| compound | symmetry | case | theory | remark | result |
|---|---|---|---|---|---|
| Cd3BeTe4 | P-43m | - | DFT-HSE06 | - | calculated least direct gap 2.10 eV |
| LiNdGeO4 | Pbcn | V_O[0] defect | DFT-HSE06 | 4f moments left out | change of the net moment by a vacancy 0.00 μB |
| MgCdO2 | R-3m | - | DFT-HSE06 | - | calculated least direct gap 3.42 eV |
| Cs2Sn2ICl5 | Amm2 | Te_I defect | the study of a defect (r2SCAN+rVV10, against HSE06's band edges, with one trapped carrier's self-interaction removed) | - | defect's formation energy in mid-gap, under the growth that favours it 0.26 eV; defect's formation energy in mid-gap on its cheapest site, under the growth that favours it 0.26 eV |